DFT results

Formula & System & Method & Remark & ΔE_mix vs. isostructural 2D SiP and 2D SiAs [meV atom⁻¹] \\
\hline
AsP2Si3 & two-dimensional crystal & r²SCAN+D3(BJ) & doubtful: it includes the strain energy of another functional's geometry & 4.812 \\